First-principles data

AuAg (space group Imma)
functional: MACE-MPA-0 (machine-learned potential)
ΔEf: -0.06 eV per atom
experiment: Ag0.5Au0.5 (alloy, Fm-3m): formation enthalpy -0.95 kcal/mol, or -0.0412 eV/atom (solid solution)

Sc6SeSi2Te3 (space group P-1), neutral antisite Te on the Sc sublattice (Te_Sc) (next to 1 Se, 2 Si and 3 Te), 36 atoms/cell
functional: DFT-r2SCAN
avg. 1NN radial relaxation around the defect (+ outward, − inward): 0.165 Å
largest displacement magnitude among host-lattice atoms: 0.364 Å

Fe2Hf3Si4(010) surface (space group C2/m), 5.8 Å thick film
functional: DFT-r2SCAN
workfunction: 4.39 eV

pentatungsten trisilicide (space group C2/c), Hf on the W site (Hf_W) (15-fold site), 1 of 20 replaced
functional: DFT-PBEsol
electronic DOS in a window of about ±0.4 eV centered on the Fermi energy: 0.518 states/eV per atom

Au3Cu2Zr3 (space group P-62m), Hf on the Zr site (Hf_Zr), 1 of 9 replaced
functional: DFT (LDA)
remark: doubtful: it includes the strain energy of another functional's geometry
substitution energy E_sub: 0.04 eV

Be2S3TeZn2 (space group Cm)
functional: BEEF-vdW
atomic volume: 19.5 Å³ per atom

gamma-lithium thiophosphate, neutral Li vacancy (V_Li) (site 2 of 2), 32 atoms/cell
functional: DFT-r2SCAN
computed largest spacing between adjacent energy levels near the Fermi level: 3.061 eV
computed energy of the lowest unoccupied state relative to the highest occupied state: 0.000 eV

Tl2PdBr4 (space group P4/mmm), neutral Br vacancy, 28-atom cell, from the pure elements
functional: DFT-r2SCAN
E_f: 2.10 eV

LaZnIn (space group P63mc), Pb substituting for In, 1 in 8
functional: MS1
electronic DOS in a window of about ±0.4 eV centered on the Fermi energy: 0.407 states/eV per atom

La2Au3Al4Ge (space group P-4m2), neutral Al vacancy (site 2 of 3), 30-atom cell, from the pure elements
functional: MACE-MPA-0 (machine-learned potential)
E_f: 1.76 eV

RuIr8 (space group I4/mmm), (110) surface, 22.9 Å film
functional: HISS
remark: doubtful: it includes the strain energy of another functional's geometry
specific surface energy: 3.66 J m⁻²

RhSnY2(010) surface (space group P21/m), 3.9 Å thick film
functional: DFT-PBEsol
specific surface energy: 1.23 J m⁻²

CrLiSe2(10-10) surface (space group P-3m1), 9.5 Å thick film
functional: LDA+U
ionization potential: 5.77 eV

zinc tin antimonide (space group I-42d), Mn on the Sn site (Mn_Sn), 25% Mn doping
functional: SCAN
remark: doubtful: the moment doesn't fit the electron count, so bands are partly filled on this k-mesh
cell spin magnetic moment: 3.625 μB
largest atomic spin magnetic moment: 4.078 μB

RuTaZr (space group I4mm)
functional: MACE-MPA-0 (machine-learned potential)
C44: 70.56 GPa
Poisson's ratio (Voigt–Reuss–Hill average): 0.342
longitudinal acoustic velocity (polycrystalline average): 4.909 km s⁻¹
transverse sound velocity vt of the polycrystalline aggregate: 2.404 km s⁻¹
θD^el: 307.8 K

CaCu3La2 (space group P4/mmm)
functional: DFT-PBEsol
atomic volume: 22.8 Å³ per atom

hafnon (hafnium silicate), (110) slab, 4.6 Å thick film
functional: DFT-r2SCAN
computed min. direct gap: 4.574 eV

AgKPRb (space group P21/m), neutral antisite Rb on the Ag sublattice (Rb_Ag), 32-atom cell, chemical potentials of the pure elements
functional: DFT-r2SCAN
E_f: 1.73 eV

Al5Mn2Y (space group I4/mmm), neutral Al vacancy (V_Al) (13-fold site), 32-atom cell, chemical potentials of the pure elements
functional: DFT-HSE06
remark: doubtful: it includes the strain energy of another functional's geometry
E_f: 2.01 eV

ordered InP0.5Sb0.5 (space group P21/m)
functional: DFT-r2SCAN
shortest interatomic contact: 2.697 Å

Ca2In3Pd2(100) surface (space group C2/m), 9.5 Å thick film
functional: r²SCAN+D3(BJ)-ATM
workfunction: 3.40 eV

IrSrZn2 (space group P63/mmc), Al on the Zn site (Al_Zn), 1 of 16 replaced
functional: r²SCAN+SOC
electronic DOS in a window of about ±0.4 eV centered on the Fermi energy: 0.518 states/eV per atom

AlAs2In2N(100) surface (space group I-4m2), 4.0 Å thick film
functional: r²SCAN+D3(BJ)
ionization potential: 4.88 eV

Nb5In2 (space group C2/m), (100) surface, 5.0 Å film
functional: DFT-r2SCAN
workfunction: 3.69 eV

Mo2Pd3(101) surface (space group I4/mmm), 8.1 Å thick film
functional: vdW-DF3-opt2
workfunction: 4.82 eV

Mg2GaAl2 (space group P2/m), (001) surface, 13.8 Å film
functional: DFT-PBEsol
electronic DOS in a window of about ±0.2 eV centered on the Fermi energy: 0.540 states/eV per atom

In7P2Sb5 (space group Cm), neutral antisite In on the Sb sublattice (In_Sb) (site 4 of 5), 42 atoms/cell
functional: r²SCAN+D3(BJ)
remark: doubtful: the moment doesn't fit the electron count, so bands are partly filled on this k-mesh
computed energy of the lowest unoccupied state relative to the highest occupied state: 0.000 eV

ThSe2Cl2 (space group C2/m)
functional: r²SCAN+rVV10
effective mass of electrons: 0.45 m₀

TiSn4S5Se5, Bi substituting for S (site 1 of 5) in a sheet, 1 in 10
functional: DFT-PBEsol
remark: doubtful: it relaxed to a cell whose proportions differ from the given one's by over 8%
workfunction: 4.98 eV

Nb3Se8W, neutral Nb vacancy (V_Nb) (site 1 of 3) in a sheet, 36 atoms/cell
functional: DFT-r2SCAN
electronic DOS in a window of about ±0.4 eV centered on the Fermi energy: 0.504 states/eV per atom

Al2In3PSb4 (space group Cm), Ga on the In site (Ga_In) (site 2 of 3), 1 of 9 replaced
functional: MS0
substitution energy E_sub: -0.07 eV

Ni6PdPt5 (space group Immm)
functional: PET-OMat-S (machine-learned potential)
B0: 206 GPa